First-principles data

[PBEsol] Ge3Si3N8 (Pm): energy of formation = -0.7 eV/atom